Sr2GdCu2GaO7 in Ima2
functional: r²SCAN+U
V/N: 13.1 Å^3/atom